First-principles data

crystal & symmetry & case & method & remark & result \\
\hline
rhombohedral MgNiAl$_{4}$O$_{8}$ & R3m & - & hybrid DFT (HSE06) & - & electronic part of the relative permittivity (ε$_{el}$) 3.12; index of refraction 1.77; Δn 0.030; reflectivity below the band gap 0.077; α$_{el}$ 13.0 Å³ per formula unit \\
CaCrB3O7 & Cmme & at 300 K & r2SCAN+U & - & Λ$_{median}$ of heat-carrying phonons 24 nm; thermal-conductivity-weighted median phonon group velocity 5.0 km s⁻¹; median τ of heat-carrying phonons 4.7 ps \\
monoclinic Ag$_{2}$CdSiSe$_{2}$S$_{2}$ & C2 & - & DFT (r2SCAN) & - & main Raman peak position 298 1/cm; percentage share of the strongest Raman line in the spectrum's area 30; Raman efficiency of the strongest peak 1300 ×10⁻⁹ per cm per sr; total Raman scattering efficiency 4500 ×10⁻⁹ per cm per sr; orientationally averaged clamped-ion permittivity 6.47 \\
monoclinic Ag$_{2}$SiS$_{3}$ & P2$_{1}$/c & - & DFT (r2SCAN) & - & slope of E$_{g}$(T) at T = 300 K -0.58 meV/K; zero-point renormalization of the band gap -125 meV; band-gap renormalisation ΔE$_{g}$ at T = 300 K -252 meV; band gap shift ΔE$_{g}$ at 300 K relative to 0 K -127 meV; orientationally averaged clamped-ion permittivity 5.80 \\
trigonal Ac$_{2}$GeCl$_{2}$ & P$\bar{3}$m1 & - & r2SCAN+rVV10 & without LO-TO splitting & highest-frequency Γ mode without LO–TO splitting 191 1/cm \\
monoclinic CaZn(SO$_{4}$)$_{2}$ & C2/m & mobile electrons & r2SCAN + SOC & - & absolute Seebeck coefficient S(T = 600 K) at doping level N = 1e+18 cm⁻³ -507 μV K⁻¹; absolute Seebeck coefficient S(T = 600 K) at doping level N = 1e+19 cm⁻³ -311 μV K⁻¹; absolute Seebeck coefficient S(T = 600 K) at doping level N = 1e+20 cm⁻³ -134 μV K⁻¹ \\
cubic Ga$_{4}$As$_{3}$P & P$\bar{4}$3m & - & DFT (r2SCAN) & - & wavenumber of the most intense infrared band 342 1/cm; maximum IR mode intensity 896 km/mol; total infrared absorption intensity 1809 km/mol; ω$_{LO}$,max 355 1/cm \\
tetragonal Sr$_{4}$SbAsO & I4mm & - & r2SCAN+rVV10 & - & Sr root mean square displacement (1D RMSD) at 0 K 0.046 Å; Sb root mean square displacement (1D RMSD) at 0 K 0.040 Å; As root mean square displacement (1D RMSD) at 0 K 0.046 Å; O root mean square displacement (1D RMSD) at 0 K 0.061 Å \\
epsilon-InSe & P-6m2 & In 3d core level, reference: indium, in space group 139 & DFT (r2SCAN) & - & BE relative to the VBM 444.45 eV; ΔBE 0.55 eV; core-level binding energy shift due to initial-state effects -0.23 eV; core-hole screening contribution to the binding energy shift 0.78 eV \\
CoInTeO6 & P312 & electrons & r2SCAN+U + SOC & - & absolute Seebeck coefficient S(T = 300 K) at doping level N = 1e+18 cm⁻³ -353 μV K⁻¹; absolute Seebeck coefficient S(T = 300 K) at doping level N = 1e+19 cm⁻³ -168 μV K⁻¹; absolute Seebeck coefficient S(T = 300 K) at doping level N = 1e+20 cm⁻³ -48 μV K⁻¹ \\
tetragonal Sr$_{3}$Lu$_{2}$O$_{6}$ & I4/mmm & mobile electrons & r2SCAN + SOC & - & absolute Seebeck coefficient S(T = 300 K) at doping level N = 1e+18 cm⁻³ -384 μV K⁻¹; absolute Seebeck coefficient S(T = 300 K) at doping level N = 1e+19 cm⁻³ -196 μV K⁻¹; absolute Seebeck coefficient S(T = 300 K) at doping level N = 1e+20 cm⁻³ -85 μV K⁻¹; absolute Seebeck coefficient S(T = 300 K) at doping level N = 1e+21 cm⁻³ -33 μV K⁻¹ \\
monoclinic InSb$_{2}$S$_{4}$Cl & C2/m & - & r2SCAN and r2SCAN+rVV10 & - & ω$_{LO}$,max 348 1/cm \\